rock-salt magnesium sulfide (Fm3̄m, cubic), Li-on-Mg substitution (Li_Mg) by the study of a defect (r2SCAN, against HSE06's band edges, with one trapped carrier's self-interaction removed) => dopant's formation energy in mid-gap -0.43 eV
Ni₂AlO₅B (Pbam, orthorhombic) by r2SCAN+U => formation energy -2.27 eV per atom